Computed values

Crystal; Case; Theory; H-Al Mayer bond order (extra bond between the reactants); Hirshfeld group charge Q of the atoms originating from the first reactant [e]
association complex formed by TiH3I and AlH3 in the gas phase before they exchange ligands to yield TiH4 and AlH2I; singlet; ωB97X-D3(BJ); 0.59; -0.17